Crystal	Space group	Method	Volume per atom [A^3/atom]
TlLaCu2Cl6	R-3	PET-MAD-S 1.6 (machine-learned potential)	31
Na2TcI6	R-3	r2SCAN+rVV10	34
Cs2SiH6	P-3m1	DFT-HSE06	17
Nb4AgAu3In4	Imm2	PET-OMat-S (machine-learned potential)	19
Ca2NiO4	Fd-3m	MACE-MPA-0 (machine-learned potential)	14
Mg2HgZn2Se5	I-4m2	PET-MAD-S 1.6 (machine-learned potential)	25
Ca2YAgSe4	P2/m	PET-OMAD-S (machine-learned potential)	24
NbV2W9	Immm	PET-MAD-S 1.6 (machine-learned potential)	16
LaYFe2CSi2	Cm	DFT-r2SCAN	17
Nb8B3C	C2/m	DFT-PBEsol	14
Ti5C4N	Immm	DFT-PBEsol	10
Ta2Nb2Se3S3	Pm	DFT-HSE06	19